DFT results

Compound	Theory	Remark	Thermochemical threshold energy at 0 K [eV]
gas-phase dissociative electron attachment e⁻ + HfF2(NMe2) → HfF2⁻ + NMe2	PBE0-D3(BJ)//ωB97X-D3(BJ)	not checked against measurements	3.11
gas-phase dissociative ionization e⁻ + disilazane → NSi2H6⁺ (rearranged) + H + 2 e⁻	B2GP-PLYP-D3(BJ)//ωB97X-D3(BJ)	not checked against measurements	10.31